Calculated properties

Task: estimate the scalar-relativistic MP2 result for a neutral Sc atom interacting with a neutral Cu atom in vacuum (for the lowest-energy unrestricted determinant found) (remark: less sure, as one determinant describes the pair poorly; unlike r2SCAN's).
Answer: net number of unpaired electrons at 0.25 Å 0.00

Task: estimate the CCSD(T)//PBE0-D3(BJ) result for the gas-phase reaction NbOBr3 → NbOBr2 + Br (remark: not checked against measurements).
Answer: enthalpy of bond dissociation at 298 K 366.3 kJ/mol

Q: What does optB88-vdW on rev-vdW-DF2 geometries give for an ordered monolayer of the thiol C11H24S (R-SH → RS* + ½ H2, R = undecyl) on adsorbate-free Cu(100) surface (3.94 molecules/nm², 1 per cell) (remark: not checked against measurements; without the metal adatoms that real thiolates bind)?
A: The monolayer formation energy per molecule from the uncoated substrate and the vapor (negative values favorable) is -2.61 eV.

Q: What does LAK on r2SCAN geometries give for an O atom (bonded to 2 Ga and 1 Zn; 3.01 Å from the defect) at interstitial H (charge -1; as H on metal; nearest metals Zn at 1.7 Å, Zn at 1.8 Å, Ga at 3.0 Å, Ga at 3.0 Å and Zn at 3.2 Å) in amorphous InGaZnO4 (remark: such values missed their lab check; a learned potential made the glass; usually not the lowest form at this charge)?
A: The ¹⁷O NMR quadrupolar coupling parameter C_Q is 3.76 MHz.

Q: What does r2SCAN on HSE06 geometries give for interstitial oxygen in corundum (Al2O3) (charge +2, spin 1, about C1 symmetry, nucleus: O with 4 Al at 1.91 to 2.18 Å and 1 O at 2.11 Å, 2.11 Å from the atom with the most spin) (remark: a lower, rearranged state exists; the ground state is unsure; in a test radical the isotropic part was over 25% off the all-electron value)?
A: The isotropic part of the ¹⁷O hyperfine tensor is -38.2 MHz and the A_dip(¹⁷O) (A∥ = A_iso + 2A_dip) is -43.4 MHz.

Task: estimate the r2SCAN result for Ba-doped tetragonal (P42/nmc) ZrO2 with Ba on 3.12% of cation sites and compensating vacancies on 1.56% of O sites (εxx = εyy = -2% referred to the polar phase's (001) plane, this phase's own lowest-energy orientation, one SQS realization, Zr31BaO63) (remark: not checked against measurements).
Answer: smallest pseudocubic lattice constant 4.973 Å, median of the three pseudocubic lattice parameters 5.202 Å and largest pseudocubic lattice parameter 5.268 Å

Task: estimate the ωB97M-V/SMD//B3LYP-D4 result for the transition state in the aqueous cleavage of the P-O bond of PO(OH)2-OPO(OH)2 (a cluster model of phosphosilicate glass) by water (3 further explicit waters, in pure water, direct path with no adduct; at this point: P-O forms, P-O breaks and 3 H transfers).
Answer: WBI of the P–O bond to the leaving group 0.45, central P atomic charge (IAO) 2.20 e, IAO atomic charge on the departing O atom -0.99 e and bond order (Wiberg) of the nascent P–O bond 0.50

Task: estimate the DD-r2SCAN result for a substitutional tantalum dopant in diamond-cubic Ge (space group #227) (total spin moment of 1 μB in the 0 charge state and 2 μB in the -1 charge state) (remark: such values missed their lab check).
Answer: classical (Franck-Condon) emission energy for radiative electron capture at charge 0 0.43 eV, vertical photoionisation energy for electron release from charge state -1 0.49 eV, vertical luminescence energy for valence-band hole capture, initial defect charge -1 0.22 eV and E_opt (vertical), hole photoionization to the valence band from charge 0 0.27 eV

Q: What does HSE06 on r2SCAN+rVV10 geometries give for zinc and hafnium co-doped GaN, hexagonal BN-like polymorph with planarity enforced, 12.5% and 12.5% of cation sites respectively (no applied stress, one SQS realization with cell contents Ga36Zn6Hf6N48) (remark: this method missed its lab check)?
A: The theoretical band gap (counting any defect levels) is 2.19 eV.

Q: What does r2SCAN+rVV10 give for an unsupported (001) nanosheet comprising 6 cationic layers of orthorhombic Pca21-HfO2 ([001] polar axis, adsorbate-free, equilibrium in-plane lattice, areas and face polarity taken before relaxation) (remark: not checked against measurements; the film left that phase as it relaxed, and what it became depends on the search)?
A: The cation Bader charge averaged over cation layer 1 (layer 1 at the positive polar face) is 2.59 e, the cation Bader charge averaged over cation layer 2 (layer 1 at the positive polar face) is 2.65 e, the cation Bader charge averaged over cation layer 3 (layer 1 at the positive polar face) is 2.65 e, the cation Bader charge averaged over cation layer 4 (layer 1 at the positive polar face) is 2.65 e, the cation Bader charge averaged over cation layer 5 (layer 1 at the positive polar face) is 2.65 e and the cation Bader charge averaged over cation layer 6 (layer 1 at the positive polar face) is 2.59 e.

Task: estimate the CCSD(T)//PBE0-D3(BJ) result for the gas-phase reaction cyclo[C(CH2CH3)CH2CH2CHCHCH] → cyclo[C(CH2)CH2CH2CHCHCH] + CH3.
Answer: ΔrH(298 K) 285.7 kJ/mol

Q: What does ωB97M-V//ωB97X-D3(BJ) give for the dissociation of gaseous Ta(NH2)2⁻ into Ta(NH2) and NH2⁻ (remark: not checked against measurements)?
A: The energy of dissociation at 0 K is 3.94 eV.